Simulation summary

## monoclinic ordered ZnSe0.5S0.5 in Cm, #8
PET-OMat-S (machine-learned potential) results
mixing energy relative to ZnS and ZnSe in the P63mc structure: 5.815 meV atom⁻¹